Simulation summary

HSE06@PBE run on Ge2NPO (Cc) finished: calculated E_gap = 3.22 eV